{"compound": "Y2LuInO", "space_group": "P4/mmm", "method": "DFT (PBEsol)", "E_form [eV atom⁻¹]": -1.49}
{"compound": "rhombohedral bismuth selenide", "system": "-1.5% strain applied along the [0001] axis", "method": "GFN1-xTB (tight binding)", "lowest optical phonon frequency at Γ (imaginary shown as negative) [cm^-1]": 46.60}